DFT results

harmonic transition-state theory on rev-vdW-DF2 run on reaction Mo(CH3NCH2)(N(CH3)2)* → Mo(N(CH3)2)* + CH3NCH2* on Si-terminated Mo5Si3(110) (remark: this method missed its lab check on barriers) finished: log10 of the forward rate constant in s⁻¹ (200 °C) = 2.5, log10 of the forward rate constant in s⁻¹ (300 °C) = 4.4, log10 of the forward rate constant in s⁻¹ (400 °C) = 5.7, log10 of the backward rate constant in s⁻¹ (300 °C, per site at unit coverages) = 2.6
harmonic transition-state theory on r2SCAN+rVV10//rev-vdW-DF2 run on NH3* + O* → NH2* + OH* on ScSi(010) (axes c < a < b) with mixed Sc/Si termination (remark: the same calculation in rev-vdW-DF2 missed its lab check on barriers; a lower minimum lies just before the saddle) finished: log10 of the forward rate constant in s⁻¹ (200 °C, per site at unit coverages) = 9.1, log10 of the forward rate constant in s⁻¹ (300 °C, per site at unit coverages) = 9.5, log10 of the forward rate constant in s⁻¹ (400 °C, per site at unit coverages) = 9.8
harmonic transition-state theory on r2SCAN+rVV10//rev-vdW-DF2 run on surface reaction CH2C(C)CC_ads → CHC(C)CC_ads + H_ads on RuAl(110), Al/Ru termination (remark: the same calculation in rev-vdW-DF2 missed its lab check on barriers; the slab's lower magnetic state isn't used) finished: log10 of the forward rate constant in s⁻¹ (200 °C) = 3.2, log10 of the forward rate constant in s⁻¹ (300 °C) = 4.9, log10 of the forward rate constant in s⁻¹ (400 °C) = 6.1, log10 of the backward rate constant in s⁻¹ (300 °C, per site at unit coverages) = 8.5
harmonic transition-state theory on RPBE//rev-vdW-DF2 run on H-transfer step N2H4(ad) + hfac(ad) → NH2NH(ad) + hfacH(ad) on the (100) facet of Ir, Hhfac: hexafluoroacetylacetone (enol), hfac: hexafluoroacetylacetonate finished: log10 of the forward rate constant in s⁻¹ (200 °C, per site at unit coverages) = 7.4, log10 of the forward rate constant in s⁻¹ (300 °C, per site at unit coverages) = 8.2, log10 of the forward rate constant in s⁻¹ (400 °C, per site at unit coverages) = 8.9, log10 of the backward rate constant in s⁻¹ (300 °C, per site at unit coverages) = 8.1
harmonic transition-state theory on optB88-vdW//rev-vdW-DF2 run on the reaction N(CH3)2* → CH3NCH2* + H* on Si/Ti-terminated Ti5Si3(0001) (remark: the same calculation in rev-vdW-DF2 missed its lab check on barriers; the program warned about an electronic state; the saddle has no imaginary mode on a rigid slab; the saddle is mainly another motion than the bond's breaking) finished: log10 of the forward rate constant in s⁻¹ (200 °C) = 5.6, log10 of the forward rate constant in s⁻¹ (300 °C) = 6.8, log10 of the forward rate constant in s⁻¹ (400 °C) = 7.7, log10 of the backward rate constant in s⁻¹ (300 °C, per site at unit coverages) = -5.0
harmonic transition-state theory on r2SCAN+rVV10//rev-vdW-DF2 run on reaction Si2H6* → 2 SiH3* on Ni/Si-terminated NiSi(111) precovered with 1.9 (Cp) per nm², surface cell area 1.54 nm² (remark: the same calculation in rev-vdW-DF2 missed its lab check on clean surfaces' barriers; only an estimate, as no saddle converged) finished: log10 of the forward rate constant in s⁻¹ (200 °C) = 6.8, log10 of the forward rate constant in s⁻¹ (300 °C) = 7.4, log10 of the forward rate constant in s⁻¹ (400 °C) = 7.8, log10 of the backward rate constant in s⁻¹ (300 °C, per site at unit coverages) = -6.1, log10 of the reaction probability per collision from the gas (300 °C, if the layer doesn't block it) = -3.8
harmonic transition-state theory on RPBE//rev-vdW-DF2 run on the reaction Ni(CH2CHCH2)(Cp)* → Ni(CH2CHCH2)* + (Cp)* on Si-terminated NiSi2(111) precovered with 5.2 CH3 per nm², 1.15 nm² cell (remark: DFT didn't follow the whole path; may be too fast, as any rise to the separated fragments isn't counted; the reactant is unbound in this method, so this means little) finished: log10 of the forward rate constant in s⁻¹ (200 °C) = 9.0, log10 of the forward rate constant in s⁻¹ (300 °C) = 9.9, log10 of the forward rate constant in s⁻¹ (400 °C) = 10.5
harmonic transition-state theory on rev-vdW-DF2 run on reaction Hf(N(CH3)2)2Cp(NH)* → Hf(HN(CH3)2)(N(CH3)2)CpN* on Hf/N-terminated HfN(100) (remark: this method missed its lab check on barriers; the barrier may be far too high, as the path may not begin at the reactant's lowest pose; further bonds break past the saddle) finished: log10 of the forward rate constant in s⁻¹ (200 °C) = -9.9, log10 of the forward rate constant in s⁻¹ (300 °C) = -5.6, log10 of the forward rate constant in s⁻¹ (400 °C) = -2.7, log10 of the backward rate constant in s⁻¹ (300 °C) = 2.2
harmonic transition-state theory on r2SCAN+rVV10//rev-vdW-DF2 run on reaction Al(iPr-amd)(CH3)2* → Al(CH3)2* + iPr-amd* on Al/Cu-terminated η2-CuAl(001) (axes b < c < a), iPr-amd: N,N'-diisopropylacetamidinate (remark: the same calculation in rev-vdW-DF2 missed its lab check on barriers) finished: log10 of the forward rate constant in s⁻¹ (200 °C) = 13.0, log10 of the forward rate constant in s⁻¹ (300 °C) = 13.1, log10 of the forward rate constant in s⁻¹ (400 °C) = 13.1, log10 of the backward rate constant in s⁻¹ (300 °C, per site at unit coverages) = 6.3, log10 of the reaction probability per collision from the gas (300 °C) = 0.0
harmonic transition-state theory on optB88-vdW//rev-vdW-DF2 run on reaction Zr(CH3)2Cp2* → Zr(CH3)Cp2* + CH3* on Si-terminated ZrSi2(021) (axes c < a < b) (remark: the same calculation in rev-vdW-DF2 missed its lab check on barriers; the saddle is mainly another motion than the bond's breaking) finished: log10 of the forward rate constant in s⁻¹ (200 °C) = 6.0, log10 of the forward rate constant in s⁻¹ (300 °C) = 7.2, log10 of the forward rate constant in s⁻¹ (400 °C) = 8.0, log10 of the backward rate constant in s⁻¹ (300 °C, per site at unit coverages) = -1.7, log10 of the reaction probability per collision from the gas (300 °C) = -0.8
harmonic transition-state theory on r2SCAN+rVV10//rev-vdW-DF2 run on splitting of chemisorbed CH2N into adsorbed HCN and a hydrogen adatom on Al-terminated NiAl(100) (remark: the same calculation in rev-vdW-DF2 missed its lab check on barriers; the barrier may be too low, as DFT didn't follow the whole path) finished: log10 of the forward rate constant in s⁻¹ (200 °C) = 7.4, log10 of the forward rate constant in s⁻¹ (300 °C) = 8.4, log10 of the forward rate constant in s⁻¹ (400 °C) = 9.1, log10 of the backward rate constant in s⁻¹ (300 °C, per site at unit coverages) = 5.4
harmonic transition-state theory on RPBE//rev-vdW-DF2 run on reaction AlH(iPr-amd)* → Al(iPr-amd)* + H* on Al-terminated Ni2Al3(10-11), iPr-amd: N,N'-diisopropylacetamidinate finished: log10 of the forward rate constant in s⁻¹ (200 °C) = 10.5, log10 of the forward rate constant in s⁻¹ (300 °C) = 11.1, log10 of the forward rate constant in s⁻¹ (400 °C) = 11.6, log10 of the backward rate constant in s⁻¹ (300 °C, per site at unit coverages) = 13.1